| crystal | symmetry | system | functional | result |
|---|---|---|---|---|
| Pt4LaBa | F-43m | - | LDA (VWN) | DOS near E_F (about ±0.2 eV) 0.691 states/eV per atom |
| Ru2Mo2CN | Imm2 | - | optB88-vdW | DOS near E_F (about ±0.2 eV) 0.680 states/eV per atom |
| Zn2AgTa | P4mm | at the lattice parameters of TaCuZn2 | LDA | DOS near E_F (about ±0.2 eV) 0.293 states/eV per atom; mean Fermi speed 7.275 10⁵ m/s |
| NbTbSi | P4/nmm | - | PBEsol | DOS near E_F (about ±0.2 eV) 2.861 states/eV per atom; spin polarization near the Fermi level -75.54 %; largest single-site spin moment (m_max) 6.124 μ_B |
| Ga2Ag2La | I4/mmm | - | HISS | DOS near E_F (about ±0.2 eV) 0.389 states/eV per atom |
| Sn2CuSb | R-3m | - | r²SCAN | DOS near E_F (about ±0.2 eV) 0.454 states/eV per atom; mean Fermi speed 9.349 10⁵ m/s; unscreened plasma energy averaged over polarisation directions 8.117 eV; c-axis Drude plasma frequency 9.222 eV; directionally averaged resistivity–mean free path product 9.139 10⁻¹⁶ Ω m²; basal-plane ρλ 10.77 10⁻¹⁶ Ω m² |
| Y2B3C | Imm2 | - | r²SCAN+SOC | DOS near E_F (about ±0.2 eV) 0.222 states/eV per atom |
| MoVN | Imma | at the lattice parameters of TiMoN | r²SCAN+SOC | DOS near E_F (about ±0.2 eV) 0.545 states/eV per atom |
| RuTaC | P-62m | - | HSE06 | DOS near E_F (about ±0.2 eV) 0.424 states/eV per atom |
| blue gold (In2Au) | - | [111] axis strained uniaxially by +1.6% | AM05 | DOS near E_F (about ±0.2 eV) 0.346 states/eV per atom; mean Fermi speed 11.71 10⁵ m/s; stress along the uniaxial loading direction (positive for tension) 0.982 GPa |
| PdAu | I4_1/amd | at the lattice parameters of PtPd | LDA | DOS near E_F (about ±0.2 eV) 0.753 states/eV per atom |
| TaHf3N3 | R3m | - | OFR2 | DOS near E_F (about ±0.2 eV) 0.434 states/eV per atom |
| Sc3PdNi2 | P4/mmm | - | HSE06 | DOS near E_F (about ±0.2 eV) 0.493 states/eV per atom |
| GeSi6C | P3m1 | - | WC | DOS near E_F (about ±0.2 eV) 0.102 states/eV per atom |
| Pd3AgCu2 | P-3m1 | +2.4% shear strain between [11-20] and [0001] | r²SCAN | DOS near E_F (about ±0.2 eV) 0.446 states/eV per atom; strain energy 1.113 meV atom⁻¹; τ 1.083 GPa |
| Pt2NbS6 | C2/m | - | PBEsol | DOS near E_F (about ±0.2 eV) 0.571 states/eV per atom |